## W2Co3Ni3 [Pmmm, no. 47]
r2SCAN results
calculated band gap: 0.00 eV

## Cu4In3GaO8 [P2/m, no. 10]
HSE06 results
calculated band gap: 1.76 eV

## ordered W0.5Mo0.5O3 [Cmm2, no. 35], uniaxial [001] strain of +3%
HSE06@PBE results
calculated band gap: 2.47 eV

## ordered CdS0.5Te0.5 [P3m1, no. 156], P3m1-type order, 38% pairs of dissimilar atoms
PBE results
remark: doubtful: the gap is so narrow that the bands may be crossed or inverted
calculated band gap: 0.03 eV

## Ta2GaC MAX phase, uniaxial [0001] strain of +1%
AM05 results
calculated band gap: 0.00 eV

## Ga2InN3 [Immm, no. 71]
LAK results
calculated band gap: 1.54 eV

## MoO3-II [P21/m], +0.8% uniaxial strain along [010]
HSE06@PBE results
calculated band gap: 3.36 eV
observed: unstrained MoO3 (Pnma): band gap = 2.9 eV

## ScGaN2 [R-3m], on the lattice of ScInN2
PBE results
calculated band gap: 1.47 eV